With r²SCAN on r²SCAN+rVV10 geometries, we obtain for a surface Ir atom (bonded to 9 Ir, and to Ir of the adsorbate; level with the adsorbate-free surface's top heavy atom; one of 2 alike) beside intact adsorbed (1,3-cyclohexadiene)(methylcyclopentadienyl)iridium on bare Ir(111) (coverage 0.98 per nm²) (remark: partly dissociated, with a bond stretched by over 18%) a Bader charge of Ir (ground state) of -0.07 e, a Bader charge of Ir (with the core hole, counting its charge) of -0.23 e and a range of the initial-state Ir 4f7/2 shifts over the like atoms (highest less lowest) of 0.14 eV.